1. Ca2LaGa6 (P6/mmm), (10-10) surface, 19.1 Å film: r2SCAN meta-GGA work function 4.08 eV
2. Mn4NbP2 (P42/mnm), (001) surface, slab thickness = 3.6 Å: HSE06 hybrid DFT work function 4.52 eV